formula  theory  q_Ga (Hirshfeld, product 1) [e]  O-H bond length in the second product (bond formed by the reaction) [angstrom]  Mayer bond order of the second product's new oxygen–hydrogen bond  partial atomic charge of oxygen in the second product (Hirshfeld method) [e]
abstraction reaction Ga(CH3)3 + O → Ga(CH2)(CH3)2 + OH in the gas phase  ωB97X-D3(BJ)  0.49  0.98  0.99  -0.17